Computed values

compound, space group, system, functional, density of states within about 0.4 eV of the Fermi level [states/eV per atom]
Pd25Ge9, P-3, "Si substituting for Ge (8-fold site), 1 in 9", DFT-PBEsol, 0.434